At the rev-vdW-DF2 level, RuO4 [C2/c] (+2% biaxial strain in the (001) plane) (remark: doubtful) shows a hole mass (harmonic mean over directions) of 2.964 m_e.
At the PBEsol level, Yb2CN2Cl2 [C2/m] (remark: 4f levels left out) shows a hole mass (harmonic mean over directions) of 1.342 m_e, a shear modulus (Hill average) of 28.27 GPa, a Young's modulus (Hill average) of 73.97 GPa, a Poisson's ratio (Hill average) of 0.308 and a longitudinal speed of sound in a polycrystal of 3.975 km/s.
At the r²SCAN+D3(BJ) level, C7H3F2P [P21/m] (remark: doubtful) shows a hole mass (harmonic mean over directions) of 4.674 m_e.
At the GLLB-SC level, AlCsS2 [No. 15] shows a hole mass (harmonic mean over directions) of 2.342 m_e.
According to rMGGAC, Rb2HfClBr5 [I4mm] (remark: doubtful) has a hole mass (harmonic mean over directions) of 1.431 m_e.
At the TPSS level, SnHf2SiO8 [No. 10] shows a hole mass (harmonic mean over directions) of 1.850 m_e.
According to LDA, ScSb3Se4Te2 [Cm] (-3% uniaxial strain along [010]) (remark: doubtful) has a hole mass (harmonic mean over directions) of 0.397 m_e.
According to r2SCAN, Al2NaLiSe4 [No. 121] (with the lattice vectors of LiAgAl2Se4) has a hole mass (harmonic mean over directions) of 1.279 m_e, a shear modulus (Hill average) of 11.05 GPa, a Young's modulus (Hill average) of 30.89 GPa, an elastic constant C11 of 64.20 GPa and an elastic constant C12 of 52.28 GPa.
At the HSE06 level, CsKPdSi2 [P-6m2] (remark: doubtful) shows a hole mass (harmonic mean over directions) of 0.562 m_e.
According to HSE06, AlSc4SiNO8 [No. 14] (remark: doubtful) has a hole mass (harmonic mean over directions) of 3.872 m_e.
According to GLLB-SC, RuAsS [No. 4] (with the lattice vectors of RuAsSe) (remark: doubtful) has a hole mass (harmonic mean over directions) of 1.543 m_e.
At the r2SCAN level, wurtzite-stannite Cu2MgSiS4 (+1.5% equibiaxial strain in (100), other strain components zero) shows a hole mass (harmonic mean over directions) of 0.952 m_e, an energy relative to the unstrained cell of 4.100 meV/atom and a mean in-plane stress, positive in tension of 2.509 GPa.